wurtzite ZnO with Be on 25% of the cation sites, (0001) film at +2% biaxial strain, one quasi-random Zn36Be12O48 cell, single domain by DFT-PBEsol (remark: not checked against measurements) => elastic constant C11 219 GPa, elastic constant C12 109 GPa, elastic constant C13 103 GPa, elastic constant C33 213 GPa, elastic constant C44 53 GPa
polar o-phase (Pca21) Hf0.75Zr0.25O2 containing uncompensated O vacancies at a site concentration of 6.25%, cell and ions relaxed to zero stress, single Hf24Zr8O60 SQS cell, single-domain state, 1 along the long axis, 3 along P measured from the fluorite phase by DFT-HSE06 (remark: not checked against measurements) => elastic constant C11 366 GPa, elastic constant C22 391 GPa, elastic constant C33 363 GPa, elastic constant C23 123 GPa, elastic constant C13 106 GPa, elastic constant C12 142 GPa
polar orthorhombic (Pca21) ZrO2 with Y on 6.25% of the cation sites and Nb on 6.25% of the cation sites, (001) film at +2% biaxial strain, one quasi-random Zr28Y2Nb2O64 cell, single domain, axis 1 the long one and 3 along the polarization as counted from fluorite by DFT-PBEsol (remark: not checked against measurements) => elastic constant C11 221 GPa, elastic constant C22 334 GPa, elastic constant C33 323 GPa, elastic constant C23 101 GPa, elastic constant C13 63 GPa, elastic constant C12 63 GPa
Gd-doped polar orthorhombic HfO2 (Pca2₁) with Gd on 12.5% of cation sites and charge-compensating vacancies on 3.12% of O sites, (001) layer strained biaxially by +2%, random alloy modelled by a single Hf28Gd4O62 SQS, no domain walls, long axis as 1 and polarization direction as 3, fluorite taken as the nonpolar reference by DFT-PBEsol (remark: not checked against measurements) => elastic constant C11 154 GPa, elastic constant C22 296 GPa, elastic constant C33 313 GPa, elastic constant C23 85 GPa, elastic constant C13 45 GPa, elastic constant C12 27 GPa